{"formula": "single Mo atom adsorbed at an A-type, square-microfaceted step of Rh(111)", "xc": "transition-state theory on PBEsol", "remark": "the same calculation in r2SCAN+rVV10 missed its lab check on barriers; the adatom is metastable, as it's lower once it enters or rearranges the surface; the prefactor is assumed, and may be tenfold off", "rate per path of descending the step by exchange (25 °C) [s⁻¹]": 6.7e+07, "rate per path of descending the step by exchange (100 °C) [s⁻¹]": 5.9e+08, "rate per path of descending the step by exchange (250 °C) [s⁻¹]": 7.2e+09, "rate per path of descending the step by exchange (400 °C) [s⁻¹]": 2.9e+10}
{"formula": "lone copper adatom at an A step on Cu(111) whose edge has titanium in every second site", "xc": "transition-state theory on RPBE with PBEsol's prefactor", "remark": "the same calculation in r2SCAN+rVV10 missed its lab check on barriers; the added element's arrangement is assumed; the prefactor is assumed, and may be tenfold off", "rate per path of descending the step by exchange (25 °C) [s⁻¹]": 2.4e+10, "rate per path of descending the step by exchange (100 °C) [s⁻¹]": 5.8e+10}